DFT results

r²SCAN+rVV10 predicts that the reaction O-H* + Hf(MeCp)2Me2 → O-Hf(MeCp)Me2* + MeCpH (Hf(MeCp)2Me2 = dimethylbis(methylcyclopentadienyl)hafnium) at a full inhibitor layer of acetic acid (bound by AcOH + OH* → C2H3O2* + H2O; 6.7 per nm²), less one molecule per cell, on amorphous HfO2 surface with an OH density of 6.7 nm⁻² (1.19 nm² cell) (remark: not checked against measurements; a surface atom is drawn up, over an unknown barrier; one patch of a glass that a learned potential made) has a ΔEr for forming the adsorbed products from the non-interacting reactants of 0.10 eV and an overall reaction energy, separated reactants to separated products of 0.29 eV. RPBE//rev-vdW-DF2 gives the reaction cyclo[CH2CH2CH2CH2CH2CH]* → cyclo[CH2CH2CH2CH2CHCH]* + H* on Cu(111) (remark: not checked against measurements) a reaction energy relative to isolated adsorbed species, without coadsorbate interactions of -0.14 eV. r²SCAN+rVV10//rev-vdW-DF2 predicts that the dissociation of adsorbed Nb(CH3O)2 into adsorbed Nb(CH3O) and CH3O on the Si-terminated NbSi2(10-12) surface (remark: this method puts whole depositions too far uphill) has a reaction energy relative to isolated adsorbed species, without coadsorbate interactions of -0.38 eV. RPBE//rev-vdW-DF2 predicts that the elementary step CCCC* + * → CCC* + C* on Rh(211) (remark: not checked against measurements) has a reaction energy relative to isolated adsorbed species, without coadsorbate interactions of -0.33 eV. optB88-vdW//rev-vdW-DF2 predicts that CH3CCH2* decomposition to CH2CCH2* + H* over Mo/N-terminated β-Mo2N(001) (remark: not checked against measurements) has a reaction energy relative to isolated adsorbed species, without coadsorbate interactions of -0.38 eV. rev-vdW-DF2 gives the reaction SiBrCl2* → SiCl2* + Br* on Si-terminated TiSi(210) (axes b < c < a) (remark: not checked against measurements) a reaction energy relative to isolated adsorbed species, without coadsorbate interactions of -0.12 eV. ωB97M-V//r²SCAN+rVV10 predicts that the reaction H(g) + H* → H2(g) (abstraction by a radical) at a surface Si atom on unrelaxed (coherent) Si0.75Ge0.25(001)-(2×1) layer with the in-plane lattice of Si, −1.0% strain, H-terminated surface (2.36 nm² cell) (remark: not checked against measurements; one random arrangement of the alloy) has a reaction energy ΔE, separated reactants → separated products of -0.97 eV, a product-complex energy relative to the separated reactants (products adsorbed, not yet desorbed) of -1.00 eV and a ΔE_des of the gaseous product of 0.03 eV. HSE06-D3(BJ)//r²SCAN+rVV10 predicts that the reaction SiH3Cl(g) → SiH2Cl* + H* (dissociative adsorption) at neighbouring atoms of two dimers in one row (bare Si and bare Si) on clean Si(001)-2×1 (2.36 nm² cell) (remark: not checked against measurements; the path was followed in a higher electronic state) has a ΔE_rxn from the separated reactants to the product of -2.32 eV. rev-vdW-DF2 predicts that the CH3CCC(CH3)O* ⟶ CH3C(O)CCCH2* + H* dissociation on the mixed Ru/Si-terminated (110) facet of RuSi (CsCl type) (remark: not checked against measurements) has a reaction energy relative to isolated adsorbed species, without coadsorbate interactions of 0.38 eV. optB88-vdW//rev-vdW-DF2 predicts that the dissociation of adsorbed Ta(NH2)Cl to adsorbed TaCl and NH2 on N-terminated ε-TaN(10-11) (remark: this method puts whole depositions too far uphill) has a reaction energy relative to isolated adsorbed species, without coadsorbate interactions of -0.09 eV. rev-vdW-DF2//r²SCAN+rVV10 predicts that the reaction Mo(cht)(CO)3 → C10H7MoO3* + H* (by C-H scission; Mo(cht)(CO)3 = tricarbonyl(cycloheptatriene)molybdenum) on clean (110) surface of tungsten (1.13 nm² cell) (remark: not checked against measurements) has a reaction energy from the separated reactants to the adsorbed products, with the surface annealed of -6.30 eV. optB88-vdW//r²SCAN+rVV10 predicts that the reaction N-H* + HfCl4 → N-HfCl3* + HCl at a full inhibitor layer of butanoic acid (bound by nPrCOOH + NH2* → C4H7O2* + NH3; 4.3 per nm²) on amorphous Si3N4 with surface densities of 4.3 NH2 and 4.3 NH per nm² (1.16 nm² cell) (remark: not checked against measurements; its edge-sharing tetrahedra may be unusually reactive; one patch of a glass that a learned potential made; the slab has a lower form) has an overall reaction energy, separated reactants to separated products of -0.11 eV. RPBE//rev-vdW-DF2 predicts that the cleavage of adsorbed SiH3CH3 into adsorbed SiH2CH3 and one H adatom on the Si-terminated (021) face of TiSi2 in the C49 structure (lattice constants ordered a < c < b) (remark: not checked against measurements) has a reaction energy relative to isolated adsorbed species, without coadsorbate interactions of -1.01 eV. r²SCAN+rVV10//rev-vdW-DF2 gives cleavage of adsorbed cyclo[CH(SiCl)CHCHCHCH] into adsorbed cyclopentadienyl and adsorbed SiCl on the mixed Co/Si-terminated CoSi(100) surface (remark: not checked against measurements; the slab's lower magnetic state isn't used) a reaction energy relative to isolated adsorbed species, without coadsorbate interactions of 0.34 eV. HSE06-D3(BJ)//r²SCAN+rVV10 predicts that the reaction SiH2* → SiH* + H* (decomposition of an adsorbed fragment; the group's H moves to a surface Si atom that is two bonds from its site) bridging the two atoms of one dimer (Si and Si) on otherwise clean Si(001)-2×1 in which one Ge atom sits in the nearest like top site that has no bond to the site (2.36 nm² cell) (remark: not checked against measurements; the path was followed in a higher electronic state) has a reaction energy (ΔE_rxn) of 0.14 eV. rev-vdW-DF2 predicts that BH2N(CH3)2* dissociation into N(CH3)2* and BH2* on Mo(321) (remark: not checked against measurements) has a reaction energy relative to isolated adsorbed species, without coadsorbate interactions of -0.59 eV.